Calculated properties

We ran RPBE on r2SCAN+rVV10 geometries on one Cs atom on substrate-free monolayer 1H-WS<sub>2</sub> with a W-centred vacancy including three of its first-shell S atoms (cut from the top face) (remark: the same calculation in r2SCAN+rVV10 missed its lab check) and found that its E<sub>ads</sub> at the most favorable site, referenced to the isolated atom, positive for binding is 2.38 eV, its energy at the top of the pass-through barrier, relative to the atom far from the sheet is 3.10 eV, its lowest-energy-site energy with respect to an adatom on the pristine monolayer is -1.49 eV and its saddle-point energy for permeation through the sheet, relative to an adatom on the pristine sheet is 3.99 eV. When one Zr atom on suspended single-layer 1H-WS<sub>2</sub> with a pair of neighbouring V_S in the upper face is calculated with RPBE on r2SCAN+rVV10 geometries (remark: the same calculation in r2SCAN+rVV10 missed its lab check), the E<sub>ads</sub> at the most favorable site, referenced to the isolated atom, positive for binding is 5.74 eV, the energy at the top of the pass-through barrier, relative to the atom far from the sheet is -0.71 eV, the lowest-energy-site energy with respect to an adatom on the pristine monolayer is -3.99 eV and the saddle-point energy for permeation through the sheet, relative to an adatom on the pristine sheet is 1.05 eV.